Calculated properties

a free-standing (011) film of 5 cation layers cut from polar orthorhombic (Pmn21) HfO2, indexed on a 3.4 × 5.1 × 3.8 Å cell, at -1.5% biaxial strain, bare, faces named by its polarization as cut by r2SCAN+rVV10 (remark: not checked against measurements; the film left that phase as it relaxed, and what it became depends on the search) → vertical distance from cation layer 1 to cation layer 2, counted from the surface with positive bound charge 3.193 Å, vertical distance from cation layer 2 to cation layer 3, counted from the surface with positive bound charge 3.198 Å, vertical distance from cation layer 3 to cation layer 4, counted from the surface with positive bound charge 3.198 Å, vertical distance from cation layer 4 to cation layer 5, counted from the surface with positive bound charge 3.193 Å